Simulation summary

compound  space group  case  theory  remark  result
NaLiTa2O6  R3  R3 order with 46% unlike pairs  evGW0@r2SCAN  -  calculated band gap 7.20 eV
ordered MgSe0.5S0.5  No. 115  ε_[100] = -1%, uniaxial  r2SCAN meta-GGA  -  volume 24.2 Å³ per atom
Ru2Te3  R-3  -  SevenNet-0 (machine-learned potential)  -  c44 25.61 GPa; ν_VRH 0.363; longitudinal wave speed c_L in a polycrystal 2.927 km/s; transverse sound velocity v_t of the polycrystalline aggregate 1.356 km/s; elastic Debye temperature θ_D 160.0 K
ordered Ta0.5Nb0.5S2  No. 7  -  SevenNet-0 (machine-learned potential)  doubtful: it includes the strain energy of another functional's geometry  energy relative to the Pm ordering -2.896 meV atom⁻¹